DFT results

We ran MACE-MPA-0 (machine-learned potential) on yttrium scandium antimonide (Y4ScSb5) (space group I4/m) (remark: without LO-TO splitting) and found that its top optical phonon is 179 cm-1.
When Al2CoIr2MnTi2 (space group P-4m2) is calculated with DFT-PBEsol (remark: without LO-TO splitting), the top optical phonon is 388 cm-1.
We ran DFT-PBEsol on FeRu3 intermetallic (space group Pmm2) (remark: without LO-TO splitting) and found that its top optical phonon is 279 cm-1.
When tantalum aluminum germanide (TaAlGe) (space group Cmcm) is calculated with PET-OMat-S (machine-learned potential) (remark: without LO-TO splitting), the top optical phonon is 382 cm-1.
We ran vdW-DF-cx on SnSi7 (space group P-4m2) (remark: without LO-TO splitting) and found that its top optical phonon is 490 cm-1.
We ran PET-OMAD-S (machine-learned potential) on Rb2SiAsP (space group Ima2) (remark: without LO-TO splitting) and found that its top optical phonon is 463 cm-1.
When CuNpSbO (space group P4/nmm) is calculated with MACE-MPA-0 (machine-learned potential) (remark: without LO-TO splitting), the top optical phonon is 382 cm-1.
When HfPbSiO5 (space group C2/c) is calculated with MACE-MPA-0 (machine-learned potential) (remark: without LO-TO splitting), the top optical phonon is 902 cm-1.
We ran MEAM (force field) on Ag7Cu intermetallic (space group R-3m) (remark: without LO-TO splitting) and found that its top optical phonon is 204 cm-1.
When Ta7Cu6 intermetallic (space group R-3m) is calculated with ADP (force field) (remark: without LO-TO splitting), the top optical phonon is 295 cm-1.
We ran DFT-HSE06 on GeSi8C (space group R3m) (remark: without LO-TO splitting) and found that its top optical phonon is 757 cm-1.
When RbLiAg2Te2 (space group P-3m1) is calculated with PET-MAD-S 1.6 (machine-learned potential) (remark: without LO-TO splitting), the top optical phonon is 188 cm-1.
When Zn2Ni4CoFeC2 (space group I4/mmm) is calculated with PET-OMat-S (machine-learned potential) (remark: without LO-TO splitting), the top optical phonon is 839 cm-1.
When Ag6InSn intermetallic (space group P-6m2) is calculated with PET-OMAD-S (machine-learned potential) (remark: without LO-TO splitting), the top optical phonon is 164 cm-1.
We ran DFT-HSE06 on Sc4Sb2PS (space group P4/mmm) (remark: without LO-TO splitting) and found that its top optical phonon is 292 cm-1.
When ZrTi2Nb6 (space group C2/m) is calculated with DFT-r2SCAN (remark: without LO-TO splitting), the top optical phonon is 204 cm-1.
When K6AsBi (space group P-6m2) is calculated with SevenNet-l3i5 (machine-learned potential) (remark: without LO-TO splitting), the top optical phonon is 122 cm-1.
We ran DFT-r2SCAN on Zr3Rh (space group Pm-3n) (remark: without LO-TO splitting) and found that its top optical phonon is 244 cm-1.
When XeF4 (space group I4/m) (at a pressure of 2 GPa) is calculated with rVV10 (remark: without LO-TO splitting), the top optical phonon is 494 cm-1.
When Sc4NiPt2Au (space group R-3m) is calculated with PET-OMat-S (machine-learned potential) (remark: without LO-TO splitting), the top optical phonon is 250 cm-1.
We ran DFT-PBEsol on magnesium rhodium cobalt carbide (MgRh2CoC) (space group P4/mmm) (remark: without LO-TO splitting) and found that its top optical phonon is 567 cm-1.
When cesium zinc phosphide (CsZnP) (space group P-6m2) is calculated with DFT (LDA) (remark: without LO-TO splitting), the top optical phonon is 330 cm-1.
When ZrSn3SSe7 (space group Cm) is calculated with rVV10 (remark: without LO-TO splitting), the top optical phonon is 309 cm-1.
We ran PET-OMAD-S (machine-learned potential) on SrMgSn2Se4 (space group Cmmm) (remark: without LO-TO splitting) and found that its top optical phonon is 213 cm-1.